Calculated properties

HfO2 (space group Pca21), C on O's site next to interstitial H, charge 0, spin 1/2, on the O site with 3 Hf at a mean 2.10 Å, about C1 symmetry, nucleus: O with 4 Hf at 2.14 to 2.28 Å and 1 H at 2.34 Å, 2.73 Å from the atom with the most spin by r2SCAN on HSE06 geometries (remark: this charge is never the stable one; the electron may be partly the host's own) -> eQV_zz/h at the ¹⁷O nucleus -1.48 MHz, ∫(ρ↑ − ρ↓) dV over the atom's Voronoi cell 0.021 electrons
iridium (space group Fm-3m), Ir-site S impurity at the 60° dislocation (b = 1/2⟨110⟩), dislocation with b = 1/2⟨110⟩ lying along ⟨110⟩ in the (111) slip plane, defect–image distance 8.1 Å along the line by PBEsol -> distance of the lowest-energy site from the dislocation core centre 3.8 Å
unfunctionalized NiAl(110), ordered monolayer of the phosphonic acid C2H7O3P (R-PO(OH)2 → RPO3H* + ½ H2, R = ethyl), packing density 3.46 molecules/nm², 2 per supercell by optB88-vdW on rev-vdW-DF2 geometries (remark: not checked against measurements; noisy by about 0.05 eV) -> work function of the unfunctionalized surface 4.89 eV
Pt(111) with one Pt atom 4.6 Å below the surface replaced by Zr by RPBE on rescaled rev-vdW-DF2 geometries (remark: the same calculation in rev-vdW-DF2 missed its lab check on pure metals) -> substitution energy of Zr for Pt relative to bulk Zr and bulk Pt -4.28 eV
sigma-5 (310)[001] symmetric tilt grain boundary in fcc Al with Ga impurity, solute coverage of one atom per 1.01 nm² by PBEsol (remark: only its sign in r2SCAN was checked against measurements) -> change in ideal work of separation per segregant atom, Rice-Wang thermodynamic model, segregant remaining at its as-fractured site (negative if embrittling) -0.26 eV
cleavage of Si₂H₆* into SiH₃SiH₂* + H* on a TaSi₂(10-12) slab terminated by Si and pre-covered by 7.9 CH₃ per nm², supercell area of 1.53 nm² by optB88-vdW//rev-vdW-DF2 (remark: the same calculation in rev-vdW-DF2 missed its lab check on clean surfaces' barriers; the surface itself rearranges; an adsorbed state may be short-lived; it may split as it lands; the layer has a lower arrangement that the search missed; the layer rearranges into a higher form than its reference, and a lower one may exist; the barrier may be too low, as DFT didn't follow the whole path) -> activation energy (Ea) relative to the adsorbed reactant state 0.49 eV
amorphous Ga-Zn oxide (Ga:Zn = 1:5), Zn atom (neighbours O at 1.90, 1.96, 1.96 and 2.01 Å; nearest metal Zn at 2.59 Å; 3.76 Å from the defect) at an O vacancy (charge +2; the missing O was bonded to 1 Ga and 2 Zn; nearest metals Ga at 2.4 Å, Zn at 2.7 Å, Zn at 2.7 Å, Zn at 2.7 Å and Zn at 2.8 Å) by r²SCAN (remark: not checked against measurements; a learned potential made the glass; without the cell's charged background, about 0.2 eV higher per unit of positive charge; with the core hole its sign may differ) -> ΔEB(Zn 1s, initial state) with respect to the pristine-film Zn average 0.42 eV, initial-state Zn 1s core-level shift (CLS) from the same atom's binding energy in the pristine structure 0.64 eV
a single Cr adatom on Ru(0001), with a full layer of H in fcc hollows by RPBE (remark: the same calculation in r2SCAN+rVV10 missed its lab check on barriers) -> adatom migration barrier for hopping in the most favorable direction 0.240 eV